KTlTeSe$_4$ (Cm, No. 8); HSE; theoretical largest energy gap near the Fermi level: 1.317 eV; theoretical energy gap between occupied and unoccupied states: 1.317 eV
BaIr2Sn2 (I4/mmm), (101) surface, 12.5 Å film; r²SCAN; near-Fermi-level density of states (DOS, window half-width ≈ 0.2 eV): 0.448 states/eV per atom
Hf$_2$ZnSi (P$\bar{1}$, No. 2), nickel replacing silicon (Ni$_{\mathrm{Si}}$), 1 in 8; r²SCAN; substitutional energy: 1.68 eV
Pt$_6$AuGa (P4/mmm, No. 123); r²SCAN; near-Fermi-level density of states (DOS, window half-width ≈ 0.4 eV): 0.824 states/eV per atom
Ba3AlSn2O9 (P-3m1), neutral Sn vacancy, 30-atom cell, from the pure elements; r²SCAN; E$_{form}$: 11.52 eV
Au$_4$Ag$_3$In$_2$, slab model of the (001) surface, about 8 Å thick (on the ordered crystal's own axes), with Cu for the outermost Ag; r²SCAN; near-Fermi-level density of states (DOS, window half-width ≈ 0.2 eV): 0.283 states/eV per atom
ZrNbMn$_2$ (P4/mmm, No. 123), (110)-oriented surface, 8.7 Å film; PBEsol+DMFT; maximum long-time d-shell magnetic moment in the paramagnetic phase: 1.469 μ_B; largest instantaneous d-shell magnetic moment: 2.450 μ_B; QP mass enhancement: 2.056
rhombohedral lanthanum gallate, bromine replacing oxygen (Br$_{\mathrm{O}}$), 1 in 18; GGA-PBEsol; a-axis lattice constant: 5.634 Å; unit-cell parameter c: 13.89 Å; average distance from the dopant site to its 2 nearest neighbors: 2.530 Å; lattice volume change on a per-atom basis: 8.593 %